DFT results

mBEEF predicts that TiMo2NbTe4Se4 [Pm] has a DOS within ~0.4 eV of E_F of 0.576 states/eV per atom.
HSE06 predicts that intermetallic CoPd3(100) [I4/mmm] (3.8 Å thick film) has a total magnetic moment per atom of 0.8 Bohr magnetons per atom.
PBEsol gives Pb2CdS2Se(010) [P1] (8.4 Å thick film) a surface energy per unit area of 0.3 J m⁻².
HSE06 gives intermetallic RuIr4(110) [I4/m] (12.8 Å thick film) a calculated bandgap of 0.0 eV.
PBEsol gives a (110) slab of hafnium aluminum carbide HfAlC2 [P4/mmm] (9.0 Å thick film) a calculated bandgap of 0.0 eV.
r2SCAN+rVV10 gives neutral V_Y in yttrium iron silicide Y3Fe4Si4 [I-43m] (supercell of 33 atoms) a DOS within ~0.4 eV of E_F of 0.848 states/eV per atom.
PBEsol gives Ca4H3F5 [P-43m] a hole eff. mass (directional harmonic avg.) of 2.074 m_0, a shear modulus (VRH average) of 38.81 GPa, a VRH-averaged elastic modulus E of 98.28 GPa, a max. Γ phonon freq. (computed cell) of 967.7 1/cm, a median of the energy distribution of optical transitions of 9.516 eV and a ΔE_mix vs. Fm-3m CaF2 and Fm-3m CaH2 of 5.980 meV per atom.
r2SCAN predicts that intermetallic MgIr2In(110) [Fm-3m] (11.1 Å thick film) has a surface energy per unit area of 1.8 J m⁻².
OFR2 predicts that intermetallic Pt3Pd2Zn4 [P-3m1] (remark: doubtful: it includes the strain energy of another functional's geometry) has a heat of formation of -0.5 eV atom⁻¹.
PBEsol predicts that the cadmium tin zinc telluride CdSnZn2Te4 [I-4] has a hole eff. mass (directional harmonic avg.) of 0.465 m_0.
PBEsol gives the strontium ruthenium iron oxide SrRuFeO6 [P312] (remark: doubtful) a total magnetic moment per atom of 0.0 Bohr magnetons per atom.
r2SCAN+D3(BJ) gives Ni5SiS2 [I4/mmm] an atomic volume of 13 Å³ per atom.
MACE-MPA-0 (machine-learned potential) gives MnAsSeS3 [P-1] (remark: doubtful: it includes the strain energy of another functional's geometry) a heat of formation of -0.3 eV atom⁻¹.
MACE-MPA-0 (machine-learned potential) gives CaMgCu [Pbcm] a heat of formation of -0.1 eV atom⁻¹.
optPBE-vdW predicts that HfZrTiTeSe5 [Cm] (remark: doubtful: it includes the strain energy of another functional's geometry) has a heat of formation of -1.2 eV atom⁻¹.
PBEsol+D3(BJ) gives Li_Ga in chalcopyrite AgGaTe2 (1-in-8 replacement) (remark: doubtful: it includes the strain energy of another functional's geometry) a substitutional energy of 0.2 eV.
PET-OMAD-S (machine-learned potential) predicts that C_As (site 2 of 2) in ordered InP0.5As0.25Sb0.25 [Cm] (1-in-6 replacement) has a substitutional energy of 2.8 eV.
PBEsol predicts that a (001) slab of barium iridium phosphide BaIrP [Cmce] (3.8 Å thick film) has an electron affinity χ of 3.8 eV.
HSE06+D3(BJ) predicts that RbVOI4 [C2/m] has a total magnetic moment per atom of 0.2 Bohr magnetons per atom.
HSE06 gives Mn substituting for Co in TiCoNiZn [I-4m2] (1 in 8) a DOS within ~0.4 eV of E_F of 0.333 states/eV per atom.
HISS+SOC gives a (010) slab of calcium lanthanum silver telluride CaLaAgTe3 [P2_1/m] (10.8 Å thick film) an IP of 5.2 eV.
r2SCAN predicts that O_N (6-fold site) in calcium niobium nitride Ca3NbN3 [Cmcm] (1-in-12 replacement) has a unit-cell parameter a of 8.677 Å, a lattice constant b of 10.67 Å, a c-axis lattice parameter of 5.147 Å, a mean shortest interatomic distance from the doping site of 2.019 Å and a relative change in volume per atom of -0.286 %.
PET-OMat-S (machine-learned potential) predicts that Co4RhNiAl6 [Imm2] has a v_t (polycrystal) of 3.444 km/s and a Θ_D (elastic) of 500.1 K.
MACE-MPA-0 (machine-learned potential) gives intermetallic Zr5In [Cmmm] a bulk modulus B of 92 GPa.